Crystal  Case  Functional  Remark  BE(Al 2p3/2) relative to E_vac of the surface prior to adsorption (single-line experimental calibration) [eV]
am-Al2O3 with a surface F concentration of 7.2 at./nm²  surface Al atom (bonded to F and 3 O; 1.6 Å below the adsorbate-free surface's top heavy atom) beside intact adsorbed H2O, surface coverage 0.90 nm⁻²  r²SCAN ΔSCF on r²SCAN+rVV10 geometries  its lab check passed, but had no case like this; one small patch, and a learned potential made the glass; the surface is metastable, as it has a lower form; its calibration, in a metal, may not carry over; a bond of the surface opens  81.06